DFT results

Crystal  Theory  Remark  Result
NaF(100)/AgSbF6(100) stack  r2SCAN+rVV10 with HSE06 band edges  -  Ev(NaF) - Ev(AgSbF6) -0.370 eV; Ec(NaF) - Ec(AgSbF6) 5.13 eV
BeTe(111)B/PbTi3O7(001) stack  r2SCAN+rVV10 with HSE06 band edges  -  Ev(BeTe) - Ev(PbTi3O7) 2.50 eV; Ec(BeTe) - Ec(PbTi3O7) 1.60 eV
R-3m SrZrN2(10-14) on F-43m LiAlSi(110)  r2SCAN+rVV10 with HSE06 band edges  -  Ev(SrZrN2) - Ev(LiAlSi) -0.767 eV; Ec(SrZrN2) - Ec(LiAlSi) -0.0829 eV
SiSe2(010)/RbSmO2(10-14) stack, fit 3  r2SCAN+rVV10 with HSE06 band edges  4f levels left out  Ev(SiSe2) - Ev(RbSmO2) -0.983 eV; Ec(SiSe2) - Ec(RbSmO2) -3.21 eV